Computed values

r2SCAN+rVV10 run on orthorhombic Sc6SiS4 (space group Cmcm) finished: enthalpy of formation = -1.76 eV/atom
r2SCAN+D4 run on trigonal Bi7ZnGe8Te20 (space group P3m1) finished: mass per unit volume = 6.92 g/cc, E_compound − E_competing phases = 66 meV per atom, density of states at the Fermi level = 0.36 per eV per atom